Simulation summary

reaction Hf(CH3O)(MeCp)2N* → Hf(MeCp)2N* + CH3O* on Hf/N-terminated HfN(100); harmonic transition-state theory on RPBE//rev-vdW-DF2 (remark: an adsorbate's ring lies on the surface, and has nearly left its metal); log10 of the backward rate constant in s⁻¹ (300 °C, per site at unit coverages) 6.3
reaction SiH2Cl2* → SiH2Cl* + Cl* on Ni/Si-terminated NiSi(111) precovered with 1.9 (EtCp) per nm², 1.54 nm² cell; harmonic transition-state theory on RPBE//rev-vdW-DF2 (remark: only an estimate, as no saddle converged); log10 of the backward rate constant in s⁻¹ (300 °C, per site at unit coverages) -1.8
the reaction H2* + Cl* → HCl* + H* on Si-terminated PtSi(011) (axes b < a < c) precovered with 6.3 Cl per nm², 1.58 nm² cell; harmonic transition-state theory on optB88-vdW//rev-vdW-DF2 (remark: the same calculation in rev-vdW-DF2 missed its lab check on clean surfaces' barriers; the surface itself rearranges); log10 of the backward rate constant in s⁻¹ (300 °C, per site at unit coverages) 5.2
decomposition of chemisorbed or physisorbed Al(CH3)2Cl2 to surface-bound Al(CH3)2Cl and Cl on Al/Ru-terminated RuAl(110); harmonic transition-state theory on optB88-vdW//rev-vdW-DF2 (remark: the same calculation in rev-vdW-DF2 missed its lab check on barriers; no saddle was found on the path; further bonds break past the saddle); log10 of the backward rate constant in s⁻¹ (300 °C, per site at unit coverages) 10.3
reaction Rh(EtCp)(cod)* → Rh(cyclo[CH2CH2CHCHCH2CHCHCH])(EtCp)* + H* on Rh(111), cod: 1,5-cyclooctadiene; harmonic transition-state theory on r²SCAN+rVV10//rev-vdW-DF2 (remark: the same calculation in rev-vdW-DF2 missed its lab check on barriers; an adsorbate's ring lies on the surface, and has nearly left its metal; the slab's lower magnetic state isn't used); log10 of the backward rate constant in s⁻¹ (300 °C, per site at unit coverages) -11.1
bond-breaking step HCHO* → HCO* + hydrogen adatom on ruthenium (0001) with a preadsorbed CH2CHCHCH2 density of 2.0 nm⁻², 1.02 nm² cell; harmonic transition-state theory on optB88-vdW//rev-vdW-DF2 (remark: the same calculation in rev-vdW-DF2 missed its lab check on clean surfaces' barriers; an adsorbed state may be short-lived); log10 of the backward rate constant in s⁻¹ (300 °C, per site at unit coverages) 7.5
the reaction I2* → 2 I* on Al/Ni-terminated NiAl(110); harmonic transition-state theory on RPBE//rev-vdW-DF2 (remark: no saddle, as the path falls straight to the products; a reactant or product has no intact minimum); log10 of the backward rate constant in s⁻¹ (300 °C, per site at unit coverages) -1.1
surface reaction Si2H6(ads) + Cl(ads) → SiH3SiH2(ads) + HCl(ads) on Ir(111) bearing 7.8 preadsorbed Cl per nm², 1.03 nm² cell; harmonic transition-state theory on optB88-vdW//rev-vdW-DF2 (remark: the same calculation in rev-vdW-DF2 missed its lab check on clean surfaces' barriers; a bond is so stretched that an adsorbate may be little more than its pieces; the layer rearranges into a higher form than its reference, and a lower one may exist; the search may have missed a lower arrangement of the layer; no saddle was found on the path; may be too fast, as any rise to the separated fragments isn't counted); log10 of the backward rate constant in s⁻¹ (300 °C, per site at unit coverages) 2.4
reaction MoCp2Cl2* + AlH2* → MoCp2Cl* + AlH2Cl* on Mo(110); harmonic transition-state theory on rev-vdW-DF2 (remark: this method missed its lab check on barriers; an adsorbate's ring lies on the surface, and has nearly left its metal; the path may rise further; the barrier may be far too high, as the path may not begin at the reactant's lowest pose; only an estimate, as no saddle converged); log10 of the backward rate constant in s⁻¹ (300 °C, per site at unit coverages) -22.2
reaction Ti(HN(CH3)2)CpN* → TiCpN* + HN(CH3)2* on N/Ti-terminated TiN(100); harmonic transition-state theory on optB88-vdW//rev-vdW-DF2 (remark: the same calculation in rev-vdW-DF2 missed its lab check on barriers; a lower minimum than the products' lies just after the saddle); log10 of the backward rate constant in s⁻¹ (300 °C, per site at unit coverages) 3.9
decomposition of SiH2I2* to SiHI2* + H* over Co/Si-terminated CoSi(100) in the presence of coadsorbed CH2CHCH2 (3.4 nm⁻²), 1.17 nm² cell; harmonic transition-state theory on r²SCAN+rVV10//rev-vdW-DF2 (remark: the same calculation in rev-vdW-DF2 missed its lab check on clean surfaces' barriers; the layer rearranges into a higher form than its reference, and a lower one may exist; the slab's lower magnetic state isn't used); log10 of the backward rate constant in s⁻¹ (300 °C, per site at unit coverages) 11.8; log10 of the reaction probability per collision from the gas (300 °C, if the layer doesn't block it) 0.0
elementary step SiBr3I* + * → SiBr2I* + Br* on Mo5Si3(110) with Si termination; harmonic transition-state theory on RPBE//rev-vdW-DF2 (remark: DFT didn't follow the whole path); log10 of the backward rate constant in s⁻¹ (300 °C, per site at unit coverages) 2.2; log10 of the reaction probability per collision from the gas (300 °C) -9.6
elementary step *SiH2I2 → *SiH2I + *I on Si-terminated C54-TiSi2(111) in the presence of 4.4 preadsorbed CH3CH(CH3)O per nm², 1.36 nm² cell; harmonic transition-state theory on optB88-vdW//rev-vdW-DF2 (remark: the same calculation in rev-vdW-DF2 missed its lab check on clean surfaces' barriers; the surface itself rearranges; the layer rearranges into a higher form than its reference, and a lower one may exist; the layer has a lower arrangement that the search missed; counts from the reactant's rearranged layer; the top may be too high, as its layer is in a higher form than the reactant's; the search may have missed a lower arrangement of the layer; getting through the layer probably has a higher barrier; no saddle, and the path may rise further); log10 of the backward rate constant in s⁻¹ (300 °C, per site at unit coverages) 3.4
decomposition of adsorbed W(C2H5)Br4 to adsorbed WBr4 and adsorbed C2H5 on the W(110) surface; harmonic transition-state theory on r²SCAN+rVV10//rev-vdW-DF2 (remark: the same calculation in rev-vdW-DF2 missed its lab check on barriers; only an estimate, as no saddle converged; a reactant or product has no intact minimum); log10 of the backward rate constant in s⁻¹ (300 °C, per site at unit coverages) -3.8
the reaction SiI2OH* → SiI2* + OH* on Si-terminated hexagonal MoSi2(10-11); harmonic transition-state theory on optB88-vdW//rev-vdW-DF2 (remark: the same calculation in rev-vdW-DF2 missed its lab check on barriers; the surface itself rearranges); log10 of the backward rate constant in s⁻¹ (300 °C, per site at unit coverages) 8.9
AlH(CH3)2* dissociation into Al(CH3)2* and H* on Al-terminated Al3Ta(110) with 17.9 preadsorbed Ta atoms per nm², 1.4 nm² cell; harmonic transition-state theory on rev-vdW-DF2 (remark: this method missed its lab check on clean surfaces' barriers); log10 of the backward rate constant in s⁻¹ (300 °C, per site at unit coverages) 6.9; log10 of the reaction probability per collision from the gas (300 °C) 0.0